First-principles data

According to PBEsol ΔSCF on r²SCAN+rVV10 geometries, a surface Ru atom (bonded to 2 H, 6 Al and 4 Ru, and to B of the adsorbate; 0.2 Å above the adsorbate-free surface's top heavy atom) beside reacted B2H6 (split into B2H4 (on Ru) and 2 × H (on Ru)) on bare (110) face of RuAl (coverage 1.00 per nm²) (remark: its lab check passed, but had no case like this; other products may be lower) has a Ru 3d5/2 binding energy shift relative to the substrate peak of 0.72 eV.